DFT results

At the r²SCAN + transition-state theory with r²SCAN vibrations level, rhodium silicide (No. 198) (0.2 atomic percent excess rhodium) (remark: this method missed its lab check on diffusion in compounds; a lower path may exist) shows a diffusion activation energy Q of Si for net transport, not tracer diffusion, at 300 °C of 0.77 eV, a log10 of the mass-transport (non-tracer) diffusion coefficient of Si in cm²/s at 100 °C of -14.0, a log10 of the mass-transport (non-tracer) diffusion coefficient of Si in cm²/s at 300 °C of -10.2, a log10 of the mass-transport (non-tracer) diffusion coefficient of Si in cm²/s at 400 °C of -9.2, a frequency factor D_0 for net Si transport (not the tracer value) of 0.0003 cm²/s and a ΔV* for Si diffusion (net transport, not tracer) of 0.62 atomic volumes.
At the RPBE + transition-state theory with r²SCAN vibrations level, titanium disilicide (No. 63) (0.2 atomic percent excess titanium) (remark: the same calculation in r2SCAN missed its lab check on diffusion in compounds; leaves out a mechanism that could be faster; a lower path may exist) shows a -d ln D/d(1/k_BT) at 300 °C, D being the net-transport (not tracer) diffusivity of Si along b of 1.67 eV, a log10 D_Si (cm²/s) at 100 °C, ∥ b, net transport, not tracer of -25.3, a log10 D_Si (cm²/s) at 300 °C, ∥ b, net transport, not tracer of -17.3 and a log10 D_Si (cm²/s) at 400 °C, ∥ b, net transport, not tracer of -15.1.
According to RPBE + transition-state theory with r²SCAN vibrations, hafnium monosilicide (No. 62) (0.2 atomic percent excess silicon) (remark: the same calculation in r2SCAN missed its lab check on diffusion in compounds; a lower path may exist) has a local Arrhenius slope −k_B ∂ln D/∂(1/T) at 300 °C for net-transport, non-tracer D of Si along c of 3.30 eV, a log10 of the mass-transport (non-tracer) diffusion coefficient of Si along the c axis in cm²/s at 100 °C of -50.2, a log10 of the mass-transport (non-tracer) diffusion coefficient of Si along the c axis in cm²/s at 300 °C of -34.7 and a log10 of the mass-transport (non-tracer) diffusion coefficient of Si along the c axis in cm²/s at 400 °C of -30.4.
At the RPBE + transition-state theory with r²SCAN vibrations level, zirconium monosilicide (No. 63) (stoichiometric composition) (remark: the same calculation in r2SCAN missed its lab check on diffusion in compounds; a lower path may exist) shows an activation energy for net-transport (not tracer) diffusion of Si along the a axis at 300 °C of 5.58 eV, a log10 of the mass-transport (non-tracer) diffusion coefficient of Si along the a axis in cm²/s at 100 °C of -74.7, a log10 of the mass-transport (non-tracer) diffusion coefficient of Si along the a axis in cm²/s at 300 °C of -48.5 and a log10 of the mass-transport (non-tracer) diffusion coefficient of Si along the a axis in cm²/s at 400 °C of -41.2.